Simulation summary

At the PET-MAD-S 1.6 (machine-learned potential) level, SrZnSi₂N₄ [I-4, No. 82] shows a compression modulus of 156 GPa.
At the PBEsol level, In₃GaAl₂Sb₆ [Cm, No. 8] shows a compression modulus of 47 GPa.
At the PET-MAD-S 1.6 (machine-learned potential) level, ordered CsTaTe₀.₅S₀.₅Se₂ [P1, No. 1] shows a compression modulus of 15 GPa.
At the HSE03 level, La6Al2O [Fm-3m] shows a compression modulus of 44 GPa.
At the HSE06 level, Ni₂GeSb [P-6m2, No. 187] shows a compression modulus of 138 GPa.
According to r²SCAN, ordered Ti₃RuZn₁.₅Cd₀.₅ [I4mm, No. 107] has a compression modulus of 145 GPa.
According to HSE06, InGeO₃ [P-31m, No. 162] has a compression modulus of 118 GPa.
At the PET-OMAD-S (machine-learned potential) level, B₂AsSb [P-4m2, No. 115] shows a compression modulus of 114 GPa.